First-principles data

Q: What does RPA+ on r²SCAN's orbitals give for diffusion of interstitial chromium in diamond-cubic silicon (q = +1, unpaired electrons: 5)?
A: The Em (3D) is 0.78 eV.

Task: estimate the r2SCAN result for the neutral point defect Vac_Al in tetragonal CaAl4 (I4/mmm) (Wyckoff position 4e at (0, 0, 0.39), Al-rich limit).
Answer: formation energy without structural relaxation 0.92 eV

Task: estimate the r2SCAN result for monoclinic Ca3Al2TiO8(10-1) (P21) (CaAl-terminated, with O beneath, from the bulk band edges).
Answer: ionisation energy 5.27 eV

Task: estimate the HSE06 result for C on Si's site next to interstitial F in 4H-SiC (P63mc) (remark: the host may rearrange around C_Si–F_i(+1); the host may rearrange around C_Si–F_i(0); C_Si–F_i can rearrange into a lower defect).
Answer: metastable (+1/0) charge transition level above the VBM 1.87 eV and metastable (+1/0) charge transition level below the CBM 1.27 eV

Q: What does r²SCAN+U give for monoclinic Gd5V2O12(100) (C2) (terminated by 2 Gd, with 4 O beneath)?
A: The specific surface energy is 1.48 J/m2.

Task: estimate the r2SCAN result for monoclinic ordered Sc2Se0.5S2.5(100) (C2/m) (Sc-terminated, with 2 S beneath, from the bulk band edges).
Answer: E_vac − E_CBM 5.15 eV

Task: estimate the HSE06 result for 6H-zinc sulfide(21-30) (ZnS-terminated, with ZnS beneath, from the bulk band edges).
Answer: E_vac − E_CBM 3.51 eV
In the lab, ZnS (zincblende, F-43m) shows an electron affinity of 3.9 eV.

Task: estimate the r2SCAN result for monoclinic Ca4Al2Si2O11(20-1) (C2) (terminated by a half layer of Ca, with O beneath, from the bulk band edges).
Answer: ionisation energy 5.62 eV

Q: What does r2SCAN give for the (100) surface of LaPt4Ge12 (Im-3) (ending in LaGe4 over 4 Ge and, on the other side, ending in 4 Ge over 4 Pt)?
A: The averaged surface energy E_surf is 1.02 J/m2 and the average isotropic surface stress (positive = tensile) is -0.5 N/m.

Task: estimate the r²SCAN with HSE06 band edges result for the point defect Al_Sn in wurtzstannite CZTS.
Answer: (0/−1) charge transition level above the VBM 0.07 eV and (0/−1) charge transition level below the CBM 1.15 eV

Task: estimate the r2SCAN result for tetragonal LaMnCoGe2(001) (I-4m2) (Ge-terminated, with MnCo beneath).
Answer: work function Φ 4.95 eV

Task: estimate the r²SCAN+rVV10 result for monoclinic TlTcBr6 (C2/m).
Answer: magnetic moment 0.00 μB per atom

Task: estimate the r2SCAN result for a configurationally random alloy of Ti2.5Sc2.5Ge4 (Pnma).
Answer: formation energy per atom -0.78 eV/atom

Q: What does PBE0 give for N on O's site next to Sr on La's site in hexagonal La2O3 (P-3m1) (remark: the host may rearrange around N_O–Sr_La(+4); N_O–Sr_La(+4) may not be converged)?
A: The (+4/+3) charge transition level above the VBM is 1.85 eV.

Q: What does r2SCAN give for orthorhombic LaPdAl4(100) (Cmcm) (LaPdAl4-terminated, with LaPdAl4 beneath)?
A: The directionally averaged tensile surface stress is 2.0 N/m.

Task: estimate the HSE06 result for N on Se's site in LiMg2InSe4 (Pmn21) (site 2a at 0 0.83 0.12).
Answer: (0/−1) charge transition level above the VBM 0.99 eV and (0/−1) charge transition level below the CBM 2.12 eV